{"compound": "Ca3CdO4", "space_group": "Cmmm", "system": "(201) surface", "method": "the study of adsorption in HSE06 (starting from r2SCAN's structures)", "HSE06 ΔE_ads(H) [eV]": 0.63}
{"compound": "Bi3SbTe6", "space_group": "R-3m, no. 166", "system": "Ag at an interstitial site", "method": "a hydrogen-like model (on r2SCAN+rVV10's band mass)", "remark": "a hydrogen-like estimate", "EC − ED [eV]": 0.00, "distance of the deepest charge transition level from the closer band edge [eV]": 0.00}
{"compound": "θ-TaN", "space_group": "P-6m2, no. 187", "system": "Hf as a dilute alloying solute", "method": "r²SCAN", "solution energy of Hf relative to its pure element [eV]": -1.84, "solution energy of Hf at the solubility limit [eV]": 0.91, "volume change per Hf solute atom [Å³]": 2.2}
{"compound": "Ni2As", "space_group": "P-62m", "method": "r²SCAN", "G [GPa]": 27, "Young modulus [GPa]": 77}
{"compound": "Ti4MoC5", "space_group": "R-3m, no. 166", "system": "Pt as a dilute alloying solute", "method": "r²SCAN", "solution energy of Pt relative to its pure element [eV]": 2.56, "solution energy of Pt at the solubility limit [eV]": 3.39, "volume change per Pt solute atom [Å³]": 16.7}
{"compound": "Mg4ZrN4", "space_group": "P-1, no. 2", "system": "O at an interstitial site", "method": "r²SCAN", "volume occupied by a single inserted O atom [Å³]": -2.8, "change in total cell magnetisation on addition of one oxygen atom [μ_B]": 0.00}
{"compound": "Pt", "method": "r²SCAN", "ρ [g/cc]": 21.18, "signed distance to the hull of all other phases (positive above) [meV/atom]": 2, "cohesive energy Ec [eV/atom]": 5.65, "measured": "density 21.4 g/cm³ (cubic), cohesive energy 565.7 kJ/mol"}
{"compound": "Al32Si16Te15S", "space_group": "P-4, no. 81", "method": "HSEsol", "calculated Eg (with SOC) [eV]": 1.35, "ρ [g/cc]": 3.31, "signed distance to the hull of all other phases (positive above) [meV/atom]": 50}
{"compound": "MgAlSiN3", "space_group": "P21, no. 4", "method": "HSE06+D3", "calculated minimum vertical gap between the valence and conduction bands [eV]": 6.04, "ρ [g/cc]": 3.28, "signed distance to the hull of all other phases (positive above) [meV/atom]": 1}
{"compound": "Sr3Ge2O7", "space_group": "I4/mmm, no. 139", "method": "r2SCAN+rVV10", "volume [Å^3/atom]": 12}
{"compound": "Ni8InSn8O3(BO3)15", "space_group": "R3", "method": "r2SCAN+U", "remark": "the magnetic order is undecided", "net spin moment [Bohr magnetons per atom]": 0.0}
{"compound": "wurtzite-derived Mg2SbN3", "method": "GLLB-SC", "calculated GLLB-SC direct–fundamental gap difference [eV]": 0.00}
{"compound": "GdYO2", "space_group": "P63/mmc, no. 194", "method": "r²SCAN", "maximum local moment m_max [μ_B]": 6.91, "saturation magnetization [T]": 0.00, "magnitude of the spin polarization at the Fermi level [%]": 0.00, "min(E_non-FM) − EFM [meV per magnetic atom]": -37}
{"compound": "KFeAs2O7", "space_group": "P-1", "method": "r2SCAN+rVV10", "calculated band gap Eg [eV]": 2.2}
{"compound": "Hg16Cd15PtO16Se16", "space_group": "P1, no. 1", "method": "r²SCAN", "compression modulus [GPa]": 56}
{"compound": "Cu2ZnSnTeSe3", "space_group": "Cm, no. 8", "method": "HSE06+D3", "volume [Å^3/atom]": 24}
{"compound": "Cu2ZnSiTe2Se2", "space_group": "C2, no. 5", "method": "r²SCAN", "r2SCAN electronic dielectric constant": 9.72}
{"compound": "Ba3Pb2S7", "space_group": "P21/c", "method": "r2SCAN+rVV10", "ρ [g/cc]": 4.95, "signed distance to the hull of all other phases (positive above) [meV/atom]": 139, "cohesive energy Ec [eV/atom]": 4.21}
{"compound": "trechmannite (AgAsS2)", "method": "DD-RSH-CAM with spin-orbit coupling", "calculated DD-RSH-CAM direct–fundamental gap difference Eg,dir − Eg [eV]": 0.22}
{"compound": "Mg7HgCd16S24(010) slab", "space_group": "Pm, no. 6", "method": "r²SCAN", "γ_surf [J/m2]": 0.5}
{"compound": "Mo2Si", "space_group": "I4/mcm", "system": "interstitial B", "method": "r²SCAN", "binding energy of a single interstitial B atom [eV]": -1.54, "volume occupied by a single inserted B atom [Å³]": 8.9, "change in total cell magnetisation on addition of one boron atom [μ_B]": 0.00}
{"compound": "MgNi3O4", "space_group": "Pm-3m", "method": "r2SCAN+U", "ΔHf [eV/atom]": -1.7}
{"compound": "Zr3PtC", "space_group": "Cmcm, no. 63", "method": "r2SCAN+rVV10", "ΔHf [eV/atom]": -0.9}
{"compound": "SrPt3Cu2", "space_group": "P6/mmm, no. 191", "method": "r2SCAN+rVV10", "net spin moment [Bohr magnetons per atom]": 0.0}